* TiC-gated stack (high-k: 1.8 nm HfO$_{2}$, IL: 0.7 nm SiO$_{2}$) incorporating 3 N (O plane) and 4 Hf (contact plane): r²SCAN gate threshold voltage -0.659 V, log10 gate leakage 0.203 A/cm², channel sheet charge density 22.7 10¹²/cm², effective work function (EWF) 3.55 eV
* TiN/HfO$_{2}$ (1.2 nm)/SiO$_{2}$ (0.5 nm) gate stack with 3 C in the oxygen plane, 4 Ta in the contact plane and 2 C in the second plane: LDA gate threshold voltage 0.199 V, channel sheet charge density 10.7 10¹²/cm², effective work function (EWF) 4.39 eV, ideal work of separation 8.37 J m-2